DFT results

| Formula | Symmetry | Functional | Remark | Result |
|---|---|---|---|---|
| Tl3GaCl5 | P-3 | PBE | - | volume per atom 34.2 Å³ per atom |
| SnTa2WS6 | P6_322 | r2SCAN+rVV10 | the crystal is unstable | decomposition energy for release of solid S 1.02 eV per S atom |